Simulation summary

compound  space group  case  method  remark  result
Si  -  Ga–Se defect pair (Ga_{Si}–Se_{Si}), charge 0, spin 1/2, about C3v symmetry, nucleus: Se with 3 Si at 2.49 Å and 1 Ga at 2.63 Å, part of the defect, 2.49 Å from the atom with the most spin  HSE06  probably depends on the cell's size; the isotropic part lacks core polarization; in a test radical the isotropic part was over 25% off the all-electron value  selenium-77 hyperfine interaction tensor eigenvalue closest to zero 1296 MHz; principal Se-77 HFCC of intermediate magnitude 1296 MHz; principal ⁷⁷Se hyperfine coupling constant (largest in magnitude) 1341 MHz
CHNH on Al/Ru-terminated RuAl(110)  -  -  rev-vdW-DF2  -  net Bader charge of the adsorbate -0.86 e; ΔΦ upon adsorption (1 adsorbate per 1.01 nm²) -0.41 eV; top harmonic vibrational frequency of the adsorbed species 3342 cm^-1
RuTi  Pm3̄m  Ge diffusion by exchange with a vacancy, substitutional on the Ti site, paired with V_Ti  RPBE on r2SCAN geometries  not checked against measurements; an upper bound; activation energies built on it missed their lab check  3D migration barrier 2.51 eV; highest saddle-point energy for solute jumps, relative to the most stable solute–vacancy pair 1.70 eV
amorphous indium gallium zinc oxide with an atomic ratio of In:Ga:Zn = 1:1:4  -  O atom (bonded to 1 Ga and 2 Zn; 3.15 Å from the defect) at an O vacancy with one H 4.2 Å away (charge -1; as H on metal; the missing O was bonded to 1 In and 3 Zn; the metals nearest to the vacant site are Ga at 1.5 Å, In at 1.8 Å, Zn at 2.5 Å, Zn at 2.6 Å and Zn at 3.3 Å)  HSE06 on r2SCAN geometries  such values missed their lab check; a learned potential made the glass; metals trap two of the electrons, and in HSE06 such forms are almost never as stable as charge +1  ¹⁷O quadrupole coupling constant (C_Q) 5.04 MHz
Cl transfer from adsorbed SiH₂Cl₂ to the surface, leaving adsorbed SiH₂Cl, on Si-terminated C54-TiSi₂(111) already bearing 4.4 CH₃CH(CH₃)O per square nanometer  -  in-plane cell area 1.36 nm²  rev-vdW-DF2  not checked against measurements; the surface itself rearranges; the layer rearranges into a lower form than its reference; an adsorbed state may be short-lived; the layer rearranges into a higher form than its reference, and a lower one may exist; the layer has a lower arrangement that the search missed; the search may have missed a lower arrangement of the layer  reaction energy with each species adsorbed separately 0.53 eV
amorphous In-Ga-Zn oxide (In:Ga:Zn = 3:2:1)  -  Ga atom (bonded to 4 O at 1.83 to 1.91 Å), defect-free, quenched sample 4  HSE06 on r2SCAN geometries  such values missed their lab check; a learned potential made the glass  C_Q(⁷¹Ga) 26.2 MHz
V-doped Ge (Fd-3m, 3.4×10²⁰ cm⁻³, 0.781 at.% substitutional V)  -  non-SOC calculation, ordered array of neutral impurities, host at its undoped r2SCAN lattice constants, conduction band edge defined at L  TASK on r2SCAN geometries  the same calculation in HSE06 missed its lab check; the band edge that is followed isn't the host's outermost in this method  calculated change in Eg with doping (host-like valence edge to host-like conduction edge) 0.080 eV
grain boundary diffusion of Hf along the Σ5 (310)[001] symmetric tilt grain boundary in fcc Rh  -  -  GGA-PBEsol  the same calculation in r2SCAN missed its lab check  segregation energy from the energetically most favorable site in bulk rhodium (negative if exothermic) -0.83 eV
amorphous indium gallium zinc oxide with an atomic ratio of In:Ga:Zn = 2:3:1  -  O atom (bonded to 1 In and 2 Ga; 2.73 Å from the defect) at interstitial H (charge +1; as a hydroxyl; nearest metals Ga at 2.5 Å, In at 2.6 Å, Ga at 2.7 Å, In at 2.9 Å and Ga at 2.9 Å)  r²SCAN  such values missed their lab check; a learned potential made the glass  ¹⁷O quadrupole coupling constant (C_Q) 5.49 MHz; EFG asymmetry parameter η 0.59
a-Ga-Zn-O (cation ratio Ga:Zn = 1:2)  -  O atom (bonded to 1 Ga and 3 Zn at 1.86 to 2.11 Å), defect-free, melt-quenched sample 3  HSE06 on r2SCAN geometries  such values missed their lab check; a learned potential made the glass; the sign means little, as η is near 1  ¹⁷O quadrupole coupling constant (C_Q) -3.51 MHz
amorphous indium gallium zinc oxide with an atomic ratio of In:Ga:Zn = 1:4:1  -  O atom (bonded to 2 In, 1 Ga and 1 Zn; 2.88 Å from the defect) at an O vacancy holding one H (charge -1; as H on metal; the missing O was bonded to 2 Ga and 1 Zn; nearest metals Ga at 1.5 Å, Ga at 1.5 Å, Zn at 2.1 Å, Zn at 3.5 Å and Zn at 3.6 Å)  LAK on r2SCAN geometries  such values missed their lab check; a learned potential made the glass; metals trap two of the electrons, and in HSE06 such forms are almost never as stable as charge +1  ¹⁷O quadrupole coupling constant (C_Q) 1.84 MHz
c-In₂O₃  -  Mg–vacancy defect pair (Mg_{In}–Va_{In}), most favourable atomic arrangement for each defect charge  DD-r2SCAN  the supercell may bias an open shell's anisotropy; not checked against measurements  biaxial strain coefficient of the defect formation energy ((001) plane, tensile positive), lowest value over all orientations, charge state -1, Fermi energy at the valence-band edge -25 meV/%; maximum dE_f/dε over defect orientations for biaxial tensile strain in the (001) plane, q = -1, EF at the VBM 65 meV/%; strain derivative of the defect formation energy for uniaxial stress along [110] (tensile strain positive), charge state -1, EF at the VBM, minimum over defect orientations -44 meV/%; maximum strain derivative of the defect formation energy over orientations, uniaxial tension along [110], charge state -1, Fermi level at the VBM 89 meV/%
elementary step SiH₂I₂* → SiH₂I* + I* on the Si termination of NiSi₂(111) at 8.7 nm⁻² Cl precoverage  -  in-plane cell area 1.15 nm²  rev-vdW-DF2  not checked against measurements; the surface itself rearranges; the layer rearranges into a higher form than its reference, and a lower one may exist; an adsorbed state may be short-lived  reaction energy with each species adsorbed separately 1.44 eV
amorphous indium gallium zinc oxide with an atomic ratio of In:Ga:Zn = 1:1:2  -  Zn atom (neighbours O at 1.90, 1.99, 2.04 and 2.04 Å; nearest metal Ga at 2.62 Å; 2.44 Å from the defect) at interstitial H (charge +1; as a hydroxyl; nearest metals Zn at 2.4 Å, Zn at 2.6 Å, Zn at 2.8 Å, Ga at 2.9 Å and In at 3.0 Å)  HSE06 on r2SCAN geometries  such values missed their lab check; a learned potential made the glass; includes a lasting rearrangement of the glass  ⁶⁷Zn quadrupolar coupling constant C_Q -21.3 MHz; EFG asymmetry parameter η 0.72
zinc blende AlN co-doped with 12.5% Zn and 4.17% W on the cation sites  -  zero stress, one Al₄₀Zn₆W₂N₄₈ special quasirandom structure (SQS)  HSE06 on r2SCAN+rVV10 geometries  not checked against measurements  VBO vs. wurtzite phase, anion-site alignment 0.05 eV; LUMO level relative to the wurtzite phase's LUMO, aligned at the anions -0.08 eV
the reaction CHCNH* → CHCN* + H* on Al/Cu-terminated θ-CuAl2(101)  -  -  optB88-vdW//rev-vdW-DF2  the same calculation in rev-vdW-DF2 missed its lab check  activation energy (Ea) relative to the adsorbed reactant state 1.18 eV
reaction H2* → 2 H* on Ni-terminated δ-Ni2Si(100) (axes b < a < c) precovered with 13.4 Si per nm²  -  in-plane cell area 1.05 nm²  optB88-vdW//rev-vdW-DF2  the same calculation in rev-vdW-DF2 missed its lab check on clean surfaces' barriers  activation energy (Ea) relative to the adsorbed reactant state 0.86 eV; apparent activation barrier, referenced to the gas-phase reactant 0.76 eV
gaseous GeH2(OH2)  -  name: aquadihydridogermanium  binary-encounter-Bethe (BEB) theory on G0W0 levels//ωB97X-D3(BJ)  not checked against measurements  total ionization cross section at an incident electron energy of 10 eV 0.497 Å²; total ionization cross section at an incident electron energy of 12 eV 1.31 Å²; total ionization cross section at an incident electron energy of 15 eV 2.53 Å²; total ionization cross section at an incident electron energy of 20 eV 4.26 Å²; total ionization cross section at an incident electron energy of 30 eV 6.41 Å²; total ionization cross section at an incident electron energy of 50 eV 7.68 Å²
bilayer of a-HfO₂ on top of a-InGaZn₄O₇  -  Ga atom (bonded to 3 O at 1.92 to 1.99 Å and 1 Hf at 3.13 Å; 1.5 Å from the defect's centre; 0.5 Å into the amorphous InGaZn4O7 from the interface) at an O vacancy (charge 0; 0.6 Å into the amorphous InGaZn4O7 from the interface) in a stack  PBEsol ΔSCF on HSE06 geometries  atoms' shifts narrowly missed their lab check; one small model of the interface  change in the same atom's Ga 2p binding energy on introducing the defect -0.65 eV; Ga 2p core-level shift in the initial-state approximation, with respect to the same atom in the absence of the defect 0.03 eV; final-state relaxation contribution to the Ga 2p BE shift vs. the same atom with no defect -0.68 eV
amorphous indium gallium zinc oxide with an atomic ratio of In:Ga:Zn = 4:1:1  -  O atom (bonded to 3 In and 1 Zn; 2.86 Å from the defect) at an O vacancy (charge +2; the missing O was bonded to 2 In and 1 Zn; nearest metals In at 2.3 Å, Zn at 2.4 Å, In at 2.6 Å, Zn at 2.9 Å and In at 3.1 Å)  r²SCAN  such values missed their lab check; a learned potential made the glass  ¹⁷O quadrupole coupling constant (C_Q) -1.72 MHz; EFG asymmetry parameter η 0.62
dissociation of adsorbed SiBr₂I to adsorbed SiBrI and Br on Sc/Si-terminated ScSi(010) (unit cell with c < a < b)  -  -  harmonic transition-state theory on rev-vdW-DF2  this method missed its lab check on barriers; further bonds break past the saddle  log10(kf/s⁻¹) at 200 °C 12.0; log10(kf/s⁻¹) at 300 °C 12.1; log10(kf/s⁻¹) at 400 °C 12.2; log10 of the site-normalized backward rate constant in s⁻¹ at unit coverages, 300 °C 3.3
an O vacancy near the interface of SiO2 on Si0.5Ge0.5(001) strained to Si  -  5.7 Å into the amorphous SiO2 from interface 1, total charge 0, reaction: Si-Si + HF → Si-F + H-Si  r²SCAN  one path at one site in one model; the reactants have a lower arrangement; not checked against measurements  energy of the initial state with respect to the neutral site plus free HF -0.06 eV
beta-Si3N4  P63/m  As on N's site, 6h N site, charge -2, As relaxed off the site, no free-carrier scattering, 1e20 defects/cm³, averaged over directions  PBEsol (partly with r2SCAN force constants) + T-matrix and Boltzmann transport  the same calculation in r2SCAN missed its lab check on dopants that give free carriers; the defect's scattering is probably a little low; may not be converged in the phonon mesh; this method makes the pure crystal's conductivity far too high  added lattice thermal resistivity Δ(1/κL) at 300 K 13 m K/kW
the reaction AlH(CH3)Cl* → AlH(CH3)* + Cl* on Al-terminated Ni2Al3(10-11)  -  -  harmonic transition-state theory on optB88-vdW//rev-vdW-DF2  the same calculation in rev-vdW-DF2 missed its lab check on barriers; an earlier saddle may be higher  log10(kf/s⁻¹) at 200 °C 9.7; log10(kf/s⁻¹) at 300 °C 10.2; log10(kf/s⁻¹) at 400 °C 10.6; log10 of the site-normalized backward rate constant in s⁻¹ at unit coverages, 300 °C 9.2; log10 of the reactive sticking coefficient at 300 °C 0.0
bare Mo(110)  -  O atom (bonded to C and Si) of intact adsorbed (3-aminopropyl)triethoxysilane, coverage 0.65 per nm²  r2SCAN ΔSCF on r2SCAN+rVV10 geometries  not checked against measurements; the hole is probably overscreened in this small cell; a charge-transfer final state, so the main line may lie higher  core-level O 1s binding-energy shift (relative to O bonded to C and Si in gaseous APTES, after adding the adsorbate-free surface's work function) 0.34 eV; final-state (screening) part of the O 1s shift (relative to O bonded to C and Si in gaseous APTES, after adding the adsorbate-free surface's work function) -1.58 eV
BH₂N(C(CH₃)(NCH₃))(CH₃)* on Ru(0001)  -  -  RPBE//rev-vdW-DF2  the same calculation in rev-vdW-DF2 missed its lab check on binding energies; a lower, chelated state may have been missed  Gibbs adsorption energy within the harmonic approximation at 200 °C and 10 Pa 0.21 eV
amorphous-phase Zr₂Al₂O₇  -  one N2 molecule, site of lowest insertion energy in one supercell, nearest atom of the unperturbed glass 1.81 Å from its center, tightest contact N–O 2.40 Å  r2SCAN+rVV10  not checked against measurements; a learned potential made the glass; bonds of the glass change; for the intact gas, which may also react with the glass  insertion energy (from the gas phase, negative when bound) 0.92 eV; vibrational zero-point contribution to the solution energy E_sol 0.07 eV
Pd(111) clean surface  -  reaction NH3 → NH2* + H* (dissociative adsorption), A = 1.05 nm² per surface cell  rev-vdW-DF2//r2SCAN+rVV10  r2SCAN+rVV10 missed its lab check on barriers; its electronic state is in doubt  activation energy from the adsorbed state 1.50 eV; transition-state energy relative to the separated reactants 0.52 eV; reverse activation energy 1.10 eV
Ga-on-Hf substitutional defect near the amorphous HfO₂/amorphous In₃GaZn₂O₈ heterointerface  -  within a-HfO₂, 1.2 Å beyond interface 2, first shell of 6 O  HSE06  one site in one model; a metastable level; this method missed its lab check  ε(0/-1) − E_VBM, a-In₃GaZn₂O₈ 1.26 eV; depth of the (0/-1) defect level below the conduction band edge of amorphous In₃GaZn₂O₈ 1.00 eV; ε(0/-1) − E_VBM, a-HfO₂ 1.21 eV; depth of the (0/-1) defect level below the conduction band edge of amorphous HfO₂ 4.34 eV
amorphous HfO₂ surface at a coverage of 6.7 OH per nm²  -  Cl atom (bonded to In, and to Hf of the surface) of intact adsorbed InCl3, 0.84 nm⁻² coverage  PBEsol ΔSCF on r2SCAN+rVV10 geometries  not checked against measurements; one small patch, and a learned potential made the glass  Cl 2p3/2 BE shift (reference: Cl attached to In in InCl₃ vapor) -2.69 eV
amorphous indium gallium zinc oxide with an atomic ratio of In:Ga:Zn = 1:3:6  -  Zn atom (bonded to 4 O at 1.93 to 2.02 Å), defect-free, melt-quenched sample 6  HSE06 on r2SCAN geometries  such values missed their lab check; a learned potential made the glass; the sign means little, as η is near 1  ⁶⁷Zn quadrupolar coupling constant C_Q 15.7 MHz
BiSbTe₃  P2/m  Co-for-Bi substitution (Co_{Bi}), atomically ordered alloy  HSE06  a charge may not be stable; a further charge may be stable; this method missed its lab check  lowest stable charge state -2 e